compound & system & method & remark & result \\
\hline
CH3CHOH adsorbed on Ru(0001) precovered with 1.3 dmpd per nm² & 1.59 nm² cell, dmpd: 2,4-dimethylpentadienyl & optB88-vdW//rev-vdW-DF2 & the same calculation in rev-vdW-DF2 missed its lab check on clean surfaces & formation energy w.r.t. CH$_4$(g) + H$_2$O(g) + H$_2$(g) 1.38 eV \\
adsorbed CC(O)O on Ir(100) & - & r2SCAN+rVV10//rev-vdW-DF2 & the same calculation in rev-vdW-DF2 missed its lab check & formation energy w.r.t. CH$_4$(g) + H$_2$O(g) + H$_2$(g) 3.39 eV \\
Si-site vacancy close to the SiO$_2$/4H-SiC interface, model 3 with SiO$_2$ on both polar faces & 5.8 Å into the 4H-SiC from interface 1, the Si face, (0001), of 4H-SiC against SiO2, at a site bonded to 4 C, Fermi level at the VBM of 4H-SiC, against Si & r²SCAN & one site in one model; not checked against measurements & formation energy for a defect charge of -1 8.58 eV; formation energy for a defect charge of -2 10.69 eV; formation energy for a defect charge of -3 13.25 eV; formation energy for a defect charge of -4 16.28 eV \\
SiH2I adsorbed on Si-terminated tetragonal MoSi2(112) precovered with 8.1 Cl per nm² & 1.24 nm² cell & optB88-vdW//rev-vdW-DF2 & the same calculation in rev-vdW-DF2 missed its lab check on clean surfaces; the surface itself rearranges; the layer rearranges into a lower form than its reference; the layer has a lower arrangement that the search missed; may include a further rebuilding of the surface & formation energy w.r.t. SiH$_4$(g) + HI(g) + H$_2$(g) -0.39 eV; adsorption energy difference from the bare surface (positive if weaker) 1.39 eV \\
interstitial O in loosely packed, low-density amorphous InGaZnO$_4$ (5.24 g/cm³) & at a site where it rests at charge 0 as a peroxide ion, with O bonded to Ga at 1.93 Å, Zn at 2.25 Å, In at 2.48 Å, and O bonded to Zn at 2.11 Å, In at 2.15 Å, Zn at 2.38 Å, Fermi level at the conduction band minimum, against ½O2 & HSE06 (relaxed in HSE06) & a learned potential made the glass; not checked against measurements, and a related check on crystals missed; one site in one model; includes a lasting rearrangement of the glass & energy of formation for charge state -2 -1.88 eV \\
N interstitial near the amorphous Al$_2$O$_3$/amorphous InGa$_3$Zn$_2$O$_8$ interface & 0.7 Å into the amorphous InGa3Zn2O8 from interface 2, bonded to 1 In + 2 O at charge +3, bonded to 1 Ga + 1 O + 2 Zn at charge -1, Fermi level at the VBM of amorphous InGa3Zn2O8, against N2 molecules & HSE06 & one site in one model; includes a wider rearrangement of the stack; not converged with the cell's size; not checked against measurements & formation energy for a defect charge of +3 -3.19 eV \\
Si-terminated TaSi$_2$(10-12) with 15.7 Si per nm² preadsorbed plus adsorbed atomic Ta & slab cell with a surface area of 1.53 nm² & RPBE//rev-vdW-DF2 & the same calculation in rev-vdW-DF2 missed its lab check on clean surfaces; the surface itself rearranges; the layer rearranges into a lower form than its reference; an adsorbed state may be short-lived; the layer is metastable & formation energy with solid elemental Ta as reference 0.04 eV; adsorption energy difference from the bare surface (positive if weaker) -0.70 eV \\
Li interstitial near the amorphous SiO$_2$/amorphous InGaZnO$_4$ interface & 0.7 Å into the amorphous SiO2 from interface 2, bonded to 3 O at charge +1, Fermi level at the VBM of amorphous InGaZnO4, against bcc Li & HISS & one site in one model; a hybrid's energy for a metal is a doubtful reference; not checked against measurements & formation energy for a defect charge of +1 -5.56 eV \\
SiH$_3$_ad on the CoSi(100) facet terminated by both Co and Si and already bearing CH$_2$CHCH$_2$ at a surface density of 3.4 nm⁻² & slab cell with a surface area of 1.17 nm² & optB88-vdW//rev-vdW-DF2 & the same calculation in rev-vdW-DF2 missed its lab check on clean surfaces; the layer rearranges into a higher form than its reference, and a lower one may exist & ΔE$_{form}$ (ref. SiH$_4$(g) and H$_2$(g)) -0.66 eV; adsorption energy difference from the bare surface (positive if weaker) 0.36 eV \\
CH2CH2OH adsorbed on Rh(111) precovered with 1.9 acac per nm² & 1.57 nm² cell, acac: acetylacetonate & r2SCAN+rVV10//rev-vdW-DF2 & the same calculation in rev-vdW-DF2 missed its lab check on clean surfaces; the slab's lower magnetic state isn't used & formation energy w.r.t. CH$_4$(g) + H$_2$O(g) + H$_2$(g) 1.17 eV \\
AlH(CH$_3$)_ad on the NiAl(110) facet terminated by both Al and Ni and already bearing CH$_3$ at a surface density of 7.5 nm⁻² & slab cell with a surface area of 0.94 nm² & optB88-vdW//rev-vdW-DF2 & the same calculation in rev-vdW-DF2 missed its lab check on clean surfaces; the layer rearranges into a lower form than its reference & E$_f$ relative to Al(s) and CH$_4$(g) -0.34 eV; adsorption energy difference from the bare surface (positive if weaker) 0.20 eV \\
cyclo[C(CH2CH3)(SiH)CHCHCHCH] adsorbed on Co/Si-terminated CoSi2(110) & - & optB88-vdW//rev-vdW-DF2 & the same calculation in rev-vdW-DF2 missed its lab check & formation energy w.r.t. CH$_4$(g) + SiH$_4$(g) + H$_2$(g) 5.60 eV \\
Rh(CH$_2$CHCH$_2$)(CH$_2$CHCH) adsorbed on (110)-oriented, Al/Rh-terminated RhAl after prior adsorption of 3.0 I atoms per nm² & slab cell with a surface area of 1.01 nm² & r2SCAN+rVV10//rev-vdW-DF2 & the same calculation in rev-vdW-DF2 missed its lab check on clean surfaces & formation energy with Rh(s), CH$_4$(g) and H$_2$(g) as reference states 5.81 eV; adsorption energy difference from the bare surface (positive if weaker) 0.31 eV \\
CH3C(CH2)(CH3)N adsorbed on Mo(110) precovered with 23.2 B per nm² & 1.12 nm² cell & optB88-vdW//rev-vdW-DF2 & the same calculation in rev-vdW-DF2 missed its lab check on clean surfaces & formation energy w.r.t. CH$_4$(g) + NH$_3$(g) + H$_2$(g) 1.39 eV; adsorption energy difference from the bare surface (positive if weaker) 0.29 eV \\
oxygen interstitial (O_i) in a-In-Ga-Zn-O with In:Ga:Zn = 1:1:2 & site hosting a peroxide anion at net defect charge 0, cation–O distances 1.93 Å (Ga) and 2.04 Å (Zn) for one atom, 1.89 Å (Ga) and 1.97 Å (Zn) for the other, electron chemical potential at the CBM, ½O$_2$ reference state & HSE06 & a learned potential made the glass; not checked against measurements, and a related check on crystals missed; a single hole may be bound too weakly; one site in one model & energy of formation for charge state -1 -0.12 eV \\
CHCCHC adsorbed on Al/Cu-terminated θ-CuAl$_2$(101) & - & optB88-vdW//rev-vdW-DF2 & the same calculation in rev-vdW-DF2 missed its lab check & ΔE$_{form}$ (ref. CH$_4$(g) and H$_2$(g)) 6.34 eV \\
Ti(CH3)Cp2 adsorbed on N/Ti-terminated TiN(100) & - & r2SCAN+rVV10//rev-vdW-DF2 & the same calculation in rev-vdW-DF2 missed its lab check & formation energy with Ti(s), CH$_4$(g) and H$_2$(g) as reference states 10.54 eV \\
W substituting for Si near the interface of SiO$_2$ on Si$_3$N$_4$ & 1.2 Å into the amorphous SiO2 from interface 2, at a site bonded to 1 N + 3 O, Fermi level at the VBM of amorphous Si3N4, against bcc W and Si & HSE06 & one site in one model; includes a wider rearrangement of the stack; not converged with the cell's size; a hybrid's energy for a metal is a doubtful reference; not checked against measurements & formation energy for a defect charge of -2 11.44 eV \\
cyclo[CH$_2$CH$_2$CH$_2$CH$_2$CH$_2$CH] on Si/Ti-terminated (131)-oriented TiSi$_2$ (C54 structure type, axes chosen so that a < b < c) & - & rev-vdW-DF2 & this method missed its lab check & ΔE$_{form}$ (ref. CH$_4$(g) and H$_2$(g)) 3.47 eV \\
Hf on Si's site near the interface of SiO2 on Si(001) (model 3) & 1.7 Å into the amorphous SiO2 from interface 2, at a site bonded to 4 O, Fermi level at the VBM of Si, against hcp Hf and Si & HSE06 & one site in one model; a hybrid's energy for a metal is a doubtful reference; not checked against measurements & formation energy for a defect charge of 0 -1.16 eV \\
CH$_3$C(CH$_2$)N adsorbed on Al/Cu-terminated η2-CuAl(001) (axes b < c < a) & - & optB88-vdW//rev-vdW-DF2 & the same calculation in rev-vdW-DF2 missed its lab check & formation energy w.r.t. CH$_4$(g) + NH$_3$(g) + H$_2$(g) 1.53 eV \\